Simulation summary

GaN, Ni interstitial, net spin 2 μB at charge +2 and 1 μB at charge +1
functional: HISS
remark: such values missed their lab check
relaxation energy (charge +2, from the geometry of charge +1): 1.04 eV
Huang Rhys factor (charge +2, from the geometry of charge +1): 41
effective phonon energy (charge +2, along the +2/+1 configuration coordinate): 23 meV
relaxation energy (charge +1, from the geometry of charge +2): 0.91 eV
Huang Rhys factor (charge +1, from the geometry of charge +2): 40
effective phonon energy (charge +1, along the +2/+1 configuration coordinate): 20 meV